r²SCAN run on trigonal Hg2Pd3VS6 (P-3m1) finished: total magnetic moment per atom = 0.00 μ_B/atom
r²SCAN run on OsBeSi (Pnma) finished: E_f = -0.40 eV per atom
r²SCAN run on NaCa3OsO6 (R-3c) finished: atomic volume = 12.5 Å³/atom
r²SCAN run on orthorhombic CsTlHfO3 (Cmcm), gap: HSE06, wavelength: 589, thickness: 500 finished: calculated Kane energy E_P of the lowest direct interband transition = 0.03 eV
r²SCAN run on half-Heusler LiCdAs (F-43m) finished: incompressibility = 52 GPa
HSE run on monoclinic LuAlO3 (LuAP) (C2/m) finished: total magnetic moment per atom = 0.00 μ_B/atom
r²SCAN run on monoclinic Mn2O(AsO4) (C2/c) finished: E_f = -1.75 eV per atom
r²SCAN run on TcP (Pnma) finished: total magnetic moment per atom = 0.00 μ_B/atom
r²SCAN run on triclinic RuMo2Se4 (P1) finished: E_f = -0.63 eV per atom
HSE run on trigonal MgMnTe2 (P-3m1) finished: HSE06 band gap reduction on ferromagnetic spin alignment = 0.25 eV, HSE06 electronic gap with all magnetic moments aligned parallel = 1.03 eV
r²SCAN run on monoclinic NiRuSb6 (C2/m) finished: atomic volume = 24.6 Å³/atom
r2SCAN+U run on tetragonal KU2O6 (I4/mmm) finished: ρ_calc = 6.70 g/cm^3, formation energy with respect to competing phases = 34 meV/atom
r²SCAN run on rhombohedral Rb3CuC4 (R-3m) finished: E_f = 0.22 eV per atom
r²SCAN run on triclinic CaV(BO3)2 (P-1) finished: G = 59 GPa, modulus of elasticity = 153 GPa
r²SCAN run on Rh2As (P4/nmm) finished: ρ_calc = 10.46 g/cm^3, formation energy with respect to competing phases = 161 meV/atom, cohesive energy per atom = 4.95 eV per atom, Fermi-level density of states = 0.66 per eV per atom
HSEsol run on orthorhombic RbAuS (Cmcm) finished: calculated VBM–CBM gap = 2.76 eV
r²SCAN run on Sr3Al2W2O12 (P-4m2) finished: total magnetic moment per atom = 0.00 μ_B/atom
GGA-PBEsol run on rhombohedral CaTiS2 (R-3m) finished: E_f = -1.71 eV per atom
the free ion's multiplets run on cubic DyRh4In3 (Im-3m) finished: 300 K effective moment of the f-block ion in the free-ion limit = 10.6 μB
r²SCAN run on K2HgGeSe4 (I-42m) finished: total magnetic moment per atom = 0.00 μ_B/atom
r²SCAN run on monoclinic WRe2Ni2Os (P21/m) finished: ρ_calc = 17.87 g/cm^3, formation energy with respect to competing phases = 81 meV/atom, cohesive energy per atom = 6.75 eV per atom, Fermi-level density of states = 0.70 per eV per atom
r²SCAN run on orthorhombic LaMn2Pt3 (Cmmm) finished: E_f = -0.85 eV per atom
r²SCAN run on cubic quadruple perovskite HgMn7O12 finished: ρ_calc = 6.44 g/cm^3, cohesive energy per atom = 4.73 eV per atom, Fermi-level density of states = 0.131 per eV per atom
r²SCAN run on WCr2Si6 (Fmmm) finished: total magnetic moment per atom = 0.00 μ_B/atom